YAgSe2 (P212121), (001) surface, ending in Se over YAg, Se and Se | r2SCAN meta-GGA | surface energy γ: 0.53 J/m²
CdBeSe$_2$ (Pna2$_1$), Li dopant on a Be site | r2SCAN with HSE06 band edges (remark: further charges may be stable) | FWHM at 300 K of the luminescence from electron capture by a centre of charge 0: 0.39 eV
NbNi3 (Pmmn), (001) surface, ending in 2 Ni over Ni | r2SCAN meta-GGA | vertical relaxation of surface nickel (negative towards the centre of the slab): -0.08 Å
Sr$_3$ScCrO$_6$(10$\bar{1}$1) surface (R$\bar{3}$c), half a plane of Cr termination above O, from the bulk band edges | HSE06 hybrid DFT | ionization potential (IP): 4.64 eV